Simulation summary

| Compound | Case | Functional | Remark | Result |
|---|---|---|---|---|
| gas-phase ion-pair formation e⁻ + CoCp(C2H4) → CoCp⁻ + C2H4⁺ + e⁻ | - | ωB97M-V//ωB97X-D3(BJ) | not checked against measurements; a structure keeps a stray imaginary mode | thermochemical threshold energy at 0 K 11.28 eV |
| ZB indium monophosphide | F substituting for P, neutral, F relaxed off the site, like an interstitial beside a vacancy, 1e20 defects/cm³ | PBEsol (partly with r²SCAN force constants) + T-matrix and Boltzmann transport | the same calculation in r2SCAN missed its lab check; rough, as an atom is too loosely held to be harmonic | mean phonon-defect scattering rate (0.5 THz) 0.64 ns⁻¹; mean phonon-defect scattering rate (1 THz) 50 ns⁻¹; mean phonon-defect scattering rate (1.5 THz) 67 ns⁻¹; mean phonon-defect scattering rate (2 THz) 70 ns⁻¹; mean phonon-defect scattering rate (3 THz) 180 ns⁻¹ |